{"compound": "mono-Cl-terminated Si(100)-(2×1) (one Cl bonded to each dimer atom)", "system": "etch step (*Si)2GeCl2 + Cl2(g) → (*Si)GeCl3 + *SiCl (Cl2 breaking the Ge-Si back bond; once the site has reacted with 1 Cl2; Ge in place of the reacting Si atom), 1.18 nm² surface cell", "method": "rev-vdW-DF2//r2SCAN+rVV10", "remark": "not checked against measurements; includes the strain of a crowded layer", "adsorption energy of the unreacted molecule (negative = exothermic) [eV]": -0.17, "E(product) − E(separated reactants) [eV]": -2.12}
{"compound": "clean Si(001)-2x1", "system": "reaction Si3H8(g) → SiH(SiH3)2* + H* (dissociative adsorption) at the two atoms of one dimer (bare Ge and bare Ge), 2.36 nm² surface cell", "method": "rev-vdW-DF2//r2SCAN+rVV10", "remark": "not checked against measurements", "precursor-state adsorption energy before reaction (negative = bound) [eV]": -0.76, "energy of the product relative to the separated reactants [eV]": -1.87}
{"compound": "silanol-terminated SiO₂(101) in the α-cristobalite structure, αOH = 4.9 OH/nm² (single silanols only)", "system": "reaction O-HfCl3* + H2Se → O-HfCl2(SeH)* + HCl (co-reactant's ligand exchange; following O-H* + HfCl4 → O-HfCl3* + HCl; the grafted Hf is bonded to one O and one OH of the surface), 1.63 nm² surface cell", "method": "HSE06-D3(BJ)//r2SCAN+rVV10", "remark": "not checked against measurements", "precursor-state adsorption energy before reaction (negative = bound) [eV]": -0.51, "E_rxn (separated products vs. separated reactants) [eV]": 0.54, "reaction energy for the lowest-energy site found, between separated reactants and separated products [eV]": 0.45, "reaction energy excluding product desorption (separated reactants to adsorbed products) [eV]": 0.18, "E_des of the gaseous product [eV]": 0.36}
{"compound": "β-Si₃N₄(0001) with mixed NH₂ (6.0 per nm²) and NH (6.0 per nm²) termination", "system": "reaction N-H* + MoCl5 → N-MoCl4* + HCl (first ligand exchange), 1.50 nm² surface cell", "method": "RPBE//r2SCAN+rVV10", "remark": "not checked against measurements", "precursor-state adsorption energy before reaction (negative = bound) [eV]": -0.05, "reaction energy excluding product desorption (separated reactants to adsorbed products) [eV]": 0.58}